Calculated properties

According to r2SCAN and HSE06, BaCu(SeO<sub>3</sub>)<sub>2</sub> in Pmn2<sub>1</sub> has a highest LO frequency of the IR-active modes of 849 cm⁻¹.